The reaction F* + Hf(MeCp)2Me(OMe) → Me* + Hf(MeCp)2F(OMe) (Hf(MeCp)2Me(OMe) = methoxo(methyl)bis(methylcyclopentadienyl)hafnium) on amorphous Al2O3 with 7.2 F per nm² (2.22 nm² cell) was studied in r2SCAN+rVV10 (remark: one patch of a glass that a learned potential made; other bonds change too; the slab has a lower form), where its final-state (FS) bond length of the new C–Al bond equals 1.92 Å.